At the PBEsol ΔSCF on r2SCAN+rVV10 geometries level, a surface Rh atom (bonded to 9 Rh, and to C and Ga of the adsorbate; 0.2 Å above the adsorbate-free surface's top heavy atom) beside reacted GaMe3 (split into CH3Ga (on Rh) and 2 × CH3 (on Rh)) on adsorbate-free Rh (111) facet (coverage 1.01 per nm²) (remark: its lab check passed, but had no case like this; other products may be lower) shows a Rh 3d5/2 core-level binding energy relative to EF (calibrated against one experimental peak) of 307.07 eV and a Rh 3d5/2 core-level shift with respect to the substrate line of -0.15 eV.